| Formula | Functional | Remark | Activation energy for migration of the Zn–vacancy pair on Ru sites along [11̄00] [eV] | Activation energy for migration of the Zn–vacancy pair on Ru sites along [112̄3̄] [eV] |
|---|---|---|---|---|
| Zn diffusion along the (112̄2)[11̄00] symmetric tilt grain boundary in hcp Ru | DFT (r2SCAN) | this method missed its lab check | 1.88 | 1.40 |